DFT results

With DFT-LDA, we obtain for tetragonal BeMgZn$_{2}$Te$_{4}$ [P-42m] an E$_{f}$ of -0.5 eV/atom.